DFT results

formula  symmetry  case  method  remark  result  measured
cubic nickel zinc arsenide NiZnAs  F-43m  In-on-Zn substitution (In_Zn), substituted fraction x = 1/8  r2SCAN meta-GGA  -  unit-cell parameter a 5.664 Å; average bond length at the dopant site (4 nearest neighbors) 2.525 Å; relative change in mean atomic volume 2.752 %  -
rhombohedral nickel silicide Ni3Si4  R-3m  Ge-on-Si substitution (Ge_Si) (6-fold site), substituted fraction x = 1/16  r2SCAN meta-GGA  -  unit-cell parameter a 3.624 Å; c 23.73 Å; average bond length at the dopant site (6 nearest neighbors) 2.445 Å; relative change in mean atomic volume 0.696 %  -
Ruddlesden-Popper Ba2SnO4  I4/mmm  Bi substituting for Sn, 1 in 5  HSE06 hybrid DFT  -  unit-cell parameter a 4.201 Å; c 13.28 Å; average bond length at the dopant site (6 nearest neighbors) 2.194 Å; relative change in mean atomic volume 2.489 %  -
Ba3Au4  -  (010) film, about 12 Å thick  DFT (PBEsol)  -  unit-cell parameter a 4.355 Å; unit-cell parameter b 20.82 Å; average nearest-neighbor distance ⟨dNN⟩ 2.998 Å; vertical distance between the top and bottom atoms 9.434 Å  -
hexagonal lead cadmium selenide PbCdSe2  P63mc  -  r2SCAN meta-GGA  -  unit-cell parameter a 4.247 Å; c 15.64 Å; calculated density 6.489 g cm⁻³; average nearest-neighbor distance ⟨dNN⟩ 2.723 Å; smallest interatomic separation 2.666 Å  -
Ti-Nb-In compound Ti2Nb2In  -  slab model of the (010) surface, thickness t ≈ 11 Å (ordered-cell indices)  DFT (PBEsol)  -  unit-cell parameter a 2.890 Å; unit-cell parameter b 13.95 Å; average nearest-neighbor distance ⟨dNN⟩ 2.699 Å; vertical distance between the top and bottom atoms 8.943 Å  -
rhombohedral tantalum aluminum carbide Ta2AlC  R3m  -  r2SCAN meta-GGA  -  unit-cell parameter a 3.068 Å; c 21.01 Å; calculated density 11.66 g cm⁻³; average nearest-neighbor distance ⟨dNN⟩ 2.341 Å; smallest interatomic separation 2.173 Å  Ta2AlC (P63/mmc): density 11.46 g/cm³
cubic Y-Mn-Co compound YMnCo4  F-43m  -  r2SCAN meta-GGA  -  unit-cell parameter a 6.940 Å  -
rhombohedral In8Al15GeP24  R3  -  HSE06 hybrid DFT  -  unit-cell parameter a 13.70 Å; c 19.64 Å  -
tetragonal Rb2TiCl4Br2  I4/mmm  -  HSE06 hybrid DFT  -  unit-cell parameter a 7.317 Å; c 10.42 Å; calculated density 3.099 g cm⁻³; average nearest-neighbor distance ⟨dNN⟩ 2.670 Å; smallest interatomic separation 2.332 Å  -
trigonal hafnium manganese arsenide Hf6MnAs2  P31m  -  DFT (PBEsol)  -  unit-cell parameter a 7.373 Å; c 3.500 Å  -
double perovskite Cs2AgAuCl6  I4/mmm  F-on-Cl substitution (F_Cl) (next to 1 Ag), substituted fraction x = 1/24  r2SCAN meta-GGA  -  unit-cell parameter a 7.307 Å; c 11.08 Å; average nearest-neighbor distance at the doped site 2.090 Å; relative change in mean atomic volume -1.255 %  -
AuAl  Cmcm  -  r2SCAN meta-GGA  -  unit-cell parameter a 3.202 Å; unit-cell parameter b 10.36 Å; c 4.071 Å  -
trigonal Fe-Co compound Fe7Co2  P-3m1  Al-on-Fe substitution (Al_Fe) (next to 4 Co and 4 Fe), substituted fraction x = 1/28  r2SCAN meta-GGA  -  unit-cell parameter a 4.020 Å; c 7.411 Å; average bond length at the dopant site (8 nearest neighbors) 2.499 Å; relative change in mean atomic volume 0.233 %  -
tetragonal Ba-Ag-Zn compound BaAg2Zn2  I4/mmm  -  r2SCAN meta-GGA  -  unit-cell parameter a 4.789 Å; c 10.09 Å; calculated density 6.942 g cm⁻³; average nearest-neighbor distance ⟨dNN⟩ 2.822 Å; smallest interatomic separation 2.634 Å  -
GaB4As5  Imm2  -  r2SCAN meta-GGA  -  unit-cell parameter a 3.489 Å; unit-cell parameter b 17.58 Å; c 4.974 Å; calculated density 5.307 g cm⁻³; average nearest-neighbor distance ⟨dNN⟩ 2.111 Å; smallest interatomic separation 2.073 Å  -
Cu2CdSiSe2Te2  Fmm2  Ag substituting for Cu, 25% Ag  HSE06 hybrid DFT  -  unit-cell parameter a 8.439 Å; unit-cell parameter b 8.581 Å; c 11.59 Å; average bond length at the dopant site (4 nearest neighbors) 2.688 Å; relative change in mean atomic volume 3.058 %  -
orthorhombic ZrNbO4F  P2221  Ta-on-Zr substitution (Ta_Zr), substituted fraction x = 1/4  r2SCAN meta-GGA  -  unit-cell parameter a 4.112 Å; unit-cell parameter b 6.199 Å; c 7.242 Å; average bond length at the dopant site (7 nearest neighbors) 2.081 Å; relative change in mean atomic volume -1.075 %  -
tetragonal Ta-Rh-Zn compound TaRhZn2  P4mm  -  r2SCAN meta-GGA  -  unit-cell parameter a 2.985 Å; c 6.628 Å  -
tetragonal ordered Hf0.8Ti0.2Zn  P4/mmm  -  r2SCAN meta-GGA  -  unit-cell parameter a 3.243 Å; c 16.30 Å; calculated density 10.54 g cm⁻³; average nearest-neighbor distance ⟨dNN⟩ 2.799 Å; smallest interatomic separation 2.720 Å  -
cubic radium vanadium niobium oxide Ra2VNbO6  Fm-3m  -  DFT (PBEsol)  not the ground state  unit-cell parameter a 8.105 Å  -
hexagonal Ti6BSb2  P-62m  -  r2SCAN meta-GGA  -  unit-cell parameter a 7.001 Å; c 3.532 Å  -
tetragonal Zr-Pd-Zn compound Zr2Pd9Zn  P4/mmm  Ag-on-Pd substitution (Ag_Pd) (site 4 of 4), substituted fraction x = 1/36  DFT (PBEsol)  -  unit-cell parameter a 3.947 Å; c 11.74 Å; average bond length at the dopant site (12 nearest neighbors) 2.794 Å; relative change in mean atomic volume 0.279 %  -
monoclinic Co-Au-Cu-Sn compound CoAu2CuSn4  P2/m  -  r2SCAN meta-GGA  -  unit-cell parameter a 5.300 Å; unit-cell parameter b 4.179 Å; c 7.180 Å  -
Sr-Zn-In compound Sr4ZnIn  -  slab model of the (110) surface, ca. 8 Å thick  DFT (PBEsol)  -  unit-cell parameter a 5.591 Å; unit-cell parameter b 14.17 Å; average nearest-neighbor distance ⟨dNN⟩ 3.331 Å; vertical distance between the top and bottom atoms 5.737 Å  -
monoclinic ordered ZnSnP1.5Sb0.5  C2  Bi-on-Sb substitution (Bi_Sb), substituted fraction x = 1/4  r2SCAN meta-GGA  -  unit-cell parameter a 13.02 Å; unit-cell parameter b 5.822 Å; c 5.841 Å; average bond length at the dopant site (4 nearest neighbors) 2.754 Å; relative change in mean atomic volume 0.538 %  -
HgP2  Pna21  Cd substituting for Hg, 25% Cd  HSE06 hybrid DFT  -  unit-cell parameter a 9.879 Å; unit-cell parameter b 5.434 Å; c 5.172 Å; average bond length at the dopant site (4 nearest neighbors) 2.585 Å; relative change in mean atomic volume 0.437 %  -
cubic V-Al compound VAl12  Im-3  -  r2SCAN meta-GGA  -  unit-cell parameter a 7.523 Å; calculated density 2.923 g cm⁻³; average nearest-neighbor distance ⟨dNN⟩ 2.681 Å; smallest interatomic separation 2.681 Å  -
rhombohedral Al4NP3  R3m  -  DFT (PBEsol)  -  unit-cell parameter a 3.679 Å; c 36.40 Å; calculated density 2.509 g cm⁻³; average nearest-neighbor distance ⟨dNN⟩ 2.186 Å; smallest interatomic separation 1.892 Å  -
monoclinic niobium nickel germanide Nb2NiGe2  C2/m  -  r2SCAN meta-GGA  -  unit-cell parameter a 9.733 Å; unit-cell parameter b 3.771 Å; c 9.325 Å; calculated density 8.558 g cm⁻³; average nearest-neighbor distance ⟨dNN⟩ 2.426 Å; conventional unit-cell parameter β 117.9 deg  -
orthorhombic iron nickel boride Fe5NiB6  Amm2  -  DFT (PBEsol)  -  unit-cell parameter a 9.065 Å; unit-cell parameter b 2.797 Å; c 7.287 Å  -
MnAu8Cu2  C2/m  -  DFT (PBEsol)  -  unit-cell parameter a 14.17 Å; unit-cell parameter b 4.037 Å; c 6.383 Å; calculated density 16.80 g cm⁻³; average nearest-neighbor distance ⟨dNN⟩ 2.713 Å; conventional unit-cell parameter β 107.8 deg  -